First-principles data

Task: estimate the PBEsol ΔSCF on r2SCAN+rVV10 geometries result for a surface Hf atom (bonded to 3 O and 4 F, and to N of the adsorbate; 2.1 Å below the adsorbate-free surface's top heavy atom) beside intact adsorbed NH3 on fluorinated monoclinic HfO2(-111), with 18.3 F per nm² (coverage 0.76 per nm²) (remark: its lab check passed, but had no case like this; the surface is metastable, as it has a lower form; a bond of the surface opens; less sure for a transition metal in a compound).
Answer: Hf 4f7/2 core-level shift with respect to the substrate line 0.98 eV